{"formula": "c-elemental silicon", "case": "interstitial As, charge-state-specific ground-state geometry", "xc": "DD-r2SCAN", "P_min (q = 0), lowest principal value of the elastic dipole tensor Pij (P > 0 for expansion) [eV]": 3.8, "middle principal value of the elastic dipole tensor Pij at q = 0 (positive = expands the crystal) [eV]": 8.1, "largest eigenvalue of the defect force-dipole tensor at charge 0 (positive when the defect expands the lattice) [eV]": 24.7}
{"formula": "gas-phase reaction HfCp2Cl2 + H2O → HfCp2Cl(OH) + HCl", "xc": "CCSD(T)//PBE0-D3(BJ)", "remark": "not checked against measurements; the saddle lies below the separated products; the barrier from the reactants' complex may be much higher", "one-step activation enthalpy at 298 K relative to the separated reactants [kJ/mol]": 30.9}
{"formula": "RuAl(110) (clean surface)", "case": "C atom (bonded to 3 H and Zn; one of 2 alike) of intact adsorbed ZnMe2, surface coverage 1.00 nm⁻²", "xc": "r2SCAN+rVV10", "remark": "at best metastable, as a reacted form is lower", "shortest C-H bond distance [Å]": 1.09, "length of the longest carbon–hydrogen bond [Å]": 1.10, "C-Zn bond distance [Å]": 1.99, "Δz above the uppermost heavy atom of the adsorbate-free surface [Å]": 2.7}
{"formula": "a-SiO₂ with an OH site density of 4.1 sites/nm²", "case": "pentakis(dimethylamido)tantalum adsorbed, simulation cell cross-section 1.45 nm²", "xc": "HSE06-D3(BJ)//r2SCAN+rVV10", "remark": "not checked against measurements; one patch of a glass that a learned potential made; the slab has a lower form", "E_ads of the molecule (negative = bound) [eV]": -1.28}
{"formula": "amorphous Si₃N₄ with surface densities of 4.3 NH₂ and 4.3 NH per nm²", "case": "(2,4-dimethylpentadienyl)(ethylcyclopentadienyl)ruthenium adsorbed on a full inhibitor layer of acetic acid (bound by AcOH + NH2* → C2H3O2* + NH3; 4.3 per nm²), less one molecule per cell,, surface cell area 1.16 nm², p = 10 Pa", "xc": "transition-state theory on HSE06-D3(BJ)//r2SCAN+rVV10", "remark": "not checked against measurements; one patch of a glass that a learned potential made; the slab has a lower form; with estimated vibrations", "log₁₀ of the equilibrium fractional surface coverage of the undissociated molecule at 250 °C, reactions excluded": -5.6}
{"formula": "F-terminated amorphous Al₂O₃ (7.2 F nm⁻²)", "case": "C atom (bonded to 2 H, C and S) of intact adsorbed EtSH, surface coverage 0.90 nm⁻²", "xc": "HSE06 ΔSCF on r2SCAN+rVV10 geometries", "remark": "not checked against measurements; one small patch, and a learned potential made the glass; the surface is metastable, as it has a lower form; a bond of the surface opens", "core-level C 1s binding-energy shift (relative to C bonded to 2 H, C and S in gaseous EtSH) [eV]": 0.73}
{"formula": "a-TiO₂ with an OH site density of 4.1 sites/nm²", "case": "reaction O-H* + Ru(tmm)(CO)3 → O-Ru(CO)3(tmm·H)* (Ru(tmm)(CO)3 = tricarbonyl(trimethylenemethane)ruthenium) at a full inhibitor layer of butylphosphonic acid (bound by BuPO3H2 + OH* → PC4H10O3* + H2O; 3.4 per nm²), surface cell area 1.46 nm², p = 10 Pa", "xc": "transition-state theory on rev-vdW-DF2//r2SCAN+rVV10", "remark": "not checked against measurements; from a constrained structure, not a true saddle; one patch of a glass that a learned potential made; with estimated vibrations", "log10 k_fwd (k_fwd in s⁻¹, adsorbed reactant) at 250 °C": -44.8}
{"formula": "Mo (molybdenum)", "sg": "Im3̄m", "case": "interstitial H paired with interstitial N, 108-site supercell, pair separation 3.03 Å, 1 common host neighbor, H coordinated by 4 Mo and N by 6 Mo", "xc": "r2SCAN", "relaxation volume change ΔV_rel on pairing [Å3]": 0.0, "largest shift in position of any host atom [Å]": 0.36, "net Bader charge of hydrogen [e]": -0.52, "shortest H-Mo interatomic distance [Å]": 1.82, "net Bader charge of nitrogen [e]": -1.51, "shortest N-Mo interatomic distance [Å]": 1.94}
{"formula": "pristine Ru(0001)", "case": "reaction TaCl5 → TaCl4* + Cl* at a full inhibitor layer of aniline (bound by aniline → C6H6N* + ½ H2; 1.9 per nm²), less one molecule per cell,, simulation cell cross-section 1.57 nm²", "xc": "r2SCAN+rVV10", "Ta–Cl distance between the reacting atoms in the transition state [Å]": 2.96, "Cl–Ru distance between the reacting atoms in the transition state [Å]": 2.39}
{"formula": "AlMe2Cl adsorbed on AlN(10-10), with one F on each top Al and one H on each top N", "case": "undissociated, 1.08 molecules/nm²", "xc": "r2SCAN+rVV10", "shortest Al-F bond length between adsorbate and surface [Å]": 1.94, "shortest hydrogen bond donated by surface N-H groups, H···Cl distance [Å]": 2.46, "largest Al-Cl bond length change, adsorbed minus free molecule [Å]": 0.073, "largest Al-C bond length change, adsorbed minus free molecule [Å]": 0.015}
{"formula": "amorphous In-Ga oxide (In:Ga = 1:2)", "case": "O atom (bonded to 3 Ga; 3.68 Å from the defect) at interstitial H (charge +1; as a hydroxyl; nearest metals Ga at 2.4 Å, Ga at 2.5 Å, In at 2.6 Å, In at 2.9 Å and In at 3.1 Å)", "xc": "r2SCAN", "remark": "not checked against measurements; a learned potential made the glass; without the cell's charged background, about 0.2 eV higher per unit of positive charge; with the core hole its sign may differ", "initial-state O 1s core-level shift (CLS) from the mean O binding energy in the defect-free film [eV]": -0.33, "initial-state ΔBE(O 1s) vs. the same atom without the defect [eV]": 0.14}
{"formula": "diffusion of the Ni vacancy along the Σ5 (210)[001] symmetric tilt grain boundary in fluorite NiSi2", "xc": "RPBE", "remark": "not checked against measurements", "defect segregation energy, E_seg, from the NiSi₂ bulk to the boundary (negative for attraction) [eV]": -0.94}
{"formula": "gas-phase reaction SiH3(NMe2) + NH3 → SiH2(NH2)(NMe2) + H2", "xc": "ωB97M-V//PBE0-D3(BJ) in PySCF", "remark": "not checked against measurements; the barrier from the reactants' complex may be much higher", "one-step activation enthalpy at 298 K relative to the separated reactants [kJ/mol]": 145.6}
{"formula": "O at an interstitial site of the asymmetric (1 5̄ 5)/(7̄ 1̄ 1) grain boundary (Σ17, 61.9°) in fluorite CoSi₂", "case": "number 55 of 77 candidate sites, most stable first, ranked by a machine-learned force field, solute areal density 0.99 nm⁻²", "xc": "r2SCAN + Landauer transport", "remark": "this method missed its lab check on pure metals' clean boundaries; may depend on the cell's size; without spin, though a magnetic state lies lower; may not be converged", "solute-induced increase in specific grain boundary resistance [fΩ m²]": 0.39, "area-normalized resistance [fΩ m²]": 3.36, "mean electron reflectance with the (1 5̄ 5) grain as the incident side [%]": 72.9, "mean electron reflectance with the (7̄ 1̄ 1) grain as the incident side [%]": 72.6, "Landauer conductance per unit cross-sectional area [×10¹⁵ S/m²]": 0.2168}
{"formula": "OSG (SiCOH) with one methyl group per three Si atoms (modeled as Si₃₀C₁₀O₅₅H₃₀)", "case": "one HCl molecule, most stable site in a single supercell, center 2.85 Å from the nearest unperturbed host atom, shortest guest–host distance d(H–O) = 1.98 Å", "xc": "r2SCAN+rVV10", "remark": "not checked against measurements; the glass is a bond-switching model", "solution energy E_sol (gas-phase reference, negative = bound) [eV]": -0.43, "vibrational zero-point contribution to the solution energy E_sol [eV]": 0.04}
{"formula": "monoclinic (P21/c) HfO2 with Nd on 6.25% of the cation sites and compensating vacancies on 1.56% of the O sites", "case": "clamped to the polar phase's (111) plane at +2% biaxial strain, in its own lowest orientation, one quasi-random Hf30Nd2O63 cell", "xc": "r2SCAN+rVV10", "remark": "not checked against measurements", "average low-frequency dielectric constant at constant strain": 18.8, "out-of-plane static permittivity at fixed strain, long axis about 55° and twofold axis about 55° from the film normal, with the normal inside the obtuse monoclinic angle": 19.4, "mean electronic dielectric constant": 4.69, "lowest principal static κ at fixed strain": 16.2, "median principal value of the static relative permittivity tensor, constant strain": 19.5, "maximum principal static dielectric constant, strain-clamped": 20.8}
{"formula": "amorphous In-Ga-Zn oxide (In:Ga:Zn = 2:3:1)", "case": "O atom (bonded to 1 In and 2 Ga at 1.90 to 2.10 Å), defect-free, quenched sample 2", "xc": "LAK on r2SCAN geometries", "remark": "such values missed their lab check; a learned potential made the glass", "NQCC C_Q for ¹⁷O [MHz]": 3.48}
{"formula": "single gas-phase pair of neutral V and Re atoms", "case": "lowest-lying state found, unrestricted orbitals", "xc": "scalar-relativistic r2SCAN", "mean-square total spin ⟨S²⟩ at a distance of 1.3 Å": 0.00, "mean-square total spin ⟨S²⟩ at a distance of 1.4 Å": 0.00, "mean-square total spin ⟨S²⟩ at a distance of 1.5 Å": 0.00, "mean-square total spin ⟨S²⟩ at a distance of 1.6 Å": 0.00, "mean-square total spin ⟨S²⟩ at a distance of 1.8 Å": 0.98}
{"formula": "H-covered silicon (001) surface with 2×1 periodicity, apart from the reaction site, containing one subsurface Sn atom just under the reaction site", "case": "reaction Cl* + H* → HCl(g) (recombinative desorption) at neighbouring atoms of two dimers in one row (Si-Cl and Si-H), periodic surface cell, 2.36 nm²", "xc": "transition-state theory on RPBE//r2SCAN+rVV10", "remark": "r2SCAN+rVV10 missed its lab check on barriers; a lower path may exist; the products lie above the transition state", "log10 of the rate coefficient for crossing the barrier, in s⁻¹, at 400 °C": -6.0, "log10 of the rate coefficient for crossing the barrier, in s⁻¹, at 600 °C": -1.4, "log10 of the rate coefficient for crossing the barrier, in s⁻¹, at 800 °C": 1.5, "log10 of the rate coefficient for crossing the barrier, in s⁻¹, at 1000 °C": 3.5}
{"formula": "amorphous In-Ga-Zn oxide (In:Ga:Zn = 3:1:2)", "case": "O atom (bonded to 4 In; 3.48 Å from the defect) at interstitial H (charge +1; as a hydroxyl; nearest metals Zn at 2.3 Å, Zn at 2.4 Å, In at 2.6 Å, In at 2.6 Å and In at 2.8 Å)", "xc": "HSE06 on r2SCAN geometries", "remark": "such values missed their lab check; a learned potential made the glass", "NQCC C_Q for ¹⁷O [MHz]": 2.54}
{"formula": "Langmuir–Hinshelwood step RhCl₃* + AlH₂* → AlH₂Cl* + RhCl₂* on Rh(111)", "xc": "harmonic transition-state theory on optB88-vdW//rev-vdW-DF2", "remark": "the same calculation in rev-vdW-DF2 missed its lab check on barriers; a bond is so stretched that an adsorbate may be little more than its pieces; only an estimate, as no saddle converged", "log10 of the forward rate coefficient in s⁻¹ per surface site at 200 °C, for unit coverages of the reactants": 11.3, "log10 of the forward rate coefficient in s⁻¹ per surface site at 300 °C, for unit coverages of the reactants": 11.5, "log10 of the forward rate coefficient in s⁻¹ per surface site at 400 °C, for unit coverages of the reactants": 11.6, "300 °C reverse rate constant per site at unit coverages, log10(k/s⁻¹)": 4.0}
{"formula": "single gas-phase pair of neutral Ga and W atoms", "case": "lowest potential curve found, separated-atom asymptote set to zero", "xc": "scalar-relativistic MP2", "remark": "not checked against measurements; lacks spin-orbit coupling, which matters here; less sure, as one determinant describes the pair poorly", "E_int at R = 1.6 Å [eV]": 11.12}
{"formula": "gas-phase reaction MoCl5(NMe3) → MoCl5 + NMe3", "xc": "ωB97M-V//PBE0-D3(BJ)", "remark": "this method missed its lab check", "bond dissociation enthalpy (BDE) at 298 K [kJ/mol]": 85.7, "reaction Gibbs energy, ΔrG, at T = 298 K and p = 1 bar [kJ/mol]": 36, "reaction Gibbs energy, ΔrG, at T = 500 K and p = 1 bar [kJ/mol]": 2, "reaction Gibbs energy, ΔrG, at T = 700 K and p = 1 bar [kJ/mol]": -32}
{"formula": "gas-phase dissociative ionization e⁻ + SiH3(NMe2) → SiH2(NMe2) + H⁺ + 2 e⁻", "xc": "ωB97M-V//ωB97X-D3(BJ)", "remark": "not checked against measurements", "0 K thermochemical limit for the reaction [eV]": 17.24}
{"formula": "gaseous HfF", "case": "name: hafnium monofluoride", "xc": "r2SCAN-D4//ωB97X-D3(BJ)", "remark": "not checked against measurements; more diffuse functions might bind the anion more; the ion is at best metastable", "adiabatic EA [eV]": 0.29}
{"formula": "surface-fluorinated monoclinic HfO₂(1̄11) (F coverage: 18.3 atoms/nm²)", "case": "ligand transfer F* + SiHCl(CH3)2 → Cl* + SiHF(CH3)2, which hands Cl to a top Hf atom (originally bonded to 5 F and 3 O), 1.31 nm^2 surface supercell", "xc": "HSE06-D3(BJ)//r2SCAN+rVV10", "remark": "not checked against measurements; includes a rearrangement after desorption; the ligand ends on another atom; the starting site has a lower form; the surface is metastable, as it has a lower form", "energy to desorb the gaseous product [eV]": -0.44}
{"formula": "initially bare (101̄0)-oriented GaN after a surface uptake of 4.1 × 10¹⁴ HF/cm²", "case": "reaction HF(g) → HF(surface, split or whole), 0.99 nm^2 surface supercell", "xc": "RPBE//r2SCAN+rVV10", "remark": "not checked against measurements", "average reaction energy from zero to this coverage [eV]": -2.37, "incremental reaction energy, averaged from 3.0 per nm² up to this coverage [eV]": -2.47}
{"formula": "the aqueous half-reaction [WO4]²⁻ + 2 H2O + H⁺ + e⁻ ⇌ [WO(OH)5]²⁻", "xc": "r2SCAN-D4/SMD//B3LYP-D4 with no outer waters", "remark": "the same calculation in ωB97M-V/SMD missed its lab check; the method's mean absolute error on like measurements is 0.26 V", "standard reduction potential vs. SHE [V]": -1.47}
{"formula": "reaction Al(C2H5)2(Cp)* → Al(C2H5)(Cp)* + C2H5* on Al/Co-terminated CoAl(110)", "xc": "r2SCAN+rVV10//rev-vdW-DF2", "remark": "the same calculation in rev-vdW-DF2 missed its lab check; the program warned about an electronic state; the slab's lower magnetic state isn't used; the top lies below the separated reactants or products", "forward activation barrier from the adsorbed reactant [eV]": -0.02, "transition-state energy referenced to the vapour-phase reactant [eV]": -3.63}
{"formula": "amorphous Y2O3", "case": "reaction Y-O + HF → Y-F + H-O of one molecule with one Y-O bond, at one 2.32 Å bond picked for a low transition state, with the attacked Y bonded to 6 O, and the leaving O to 3 Y at angles of 96° and 131° to the bond, before the molecule comes", "xc": "r2SCAN+rVV10", "remark": "a learned potential made the glass", "attacked-Y Bader charge [e]": 2.19, "partial charge (Bader) on the leaving O [e]": -1.45}
{"formula": "Ru(0001) surface covered by disordered RuO₂ with 3.8 OH/nm² (Ru native-oxide model)", "case": "reaction O-H* + HfCl4 → O-HfCl3* + HCl, simulation cell cross-section 1.57 nm²", "xc": "RPBE//r2SCAN+rVV10", "remark": "r2SCAN+rVV10 missed its lab check on barriers; a structure isn't fully relaxed; its electronic state is in doubt; one patch of a glass that a learned potential made", "energy of the transition state with respect to the separated reactants [eV]": 0.95}
{"formula": "germanium (space group Fd-3m) with a substitutional aluminum concentration of 1.4×10²¹ atoms/cm³ (3.12 at.%)", "case": "periodic neutral impurities, r2SCAN lattice of the undoped host, spin-orbit coupling neglected, conduction band minimum taken at the L point", "xc": "HSE06 on r2SCAN geometries", "remark": "this method missed its lab check", "blue shift of the absorption edge of the undoped host at the same hole concentration in jellium [eV]": 0.869, "optical mass of the pristine host at the same hole density with compensating jellium [m₀]": 0.317, "bare plasma energy of the undoped host with the same number of holes in jellium [eV]": 2.44}